{"compound": "FrPbI3 (francium lead iodide)", "space_group": "Cmcm", "system": "temperature: 200", "method": "r2SCAN+rVV10", "highest principal lattice thermal conductivity (LTC) at 200 K from an r2SCAN phonon BTE calculation [W m⁻¹ K⁻¹]": 0.95, "r2SCAN-BTE orientationally averaged lattice thermal conductivity at 200 K in the isotopically pure limit [W m⁻¹ K⁻¹]": 0.68, "proportion of heat-carrying phonon scattering due to four-phonon interactions in an r2SCAN BTE calculation at 200 K [%]": 13, "mean free path above which phonons carry half of the heat at 200 K (Boltzmann transport, r²SCAN) [nm]": 6.0, "BTE-calculated LTC along the a axis at 200 K using r2SCAN [W m⁻¹ K⁻¹]": 0.68, "b-axis lattice thermal conductivity at 200 K from the Boltzmann transport equation with r2SCAN [W m⁻¹ K⁻¹]": 0.42}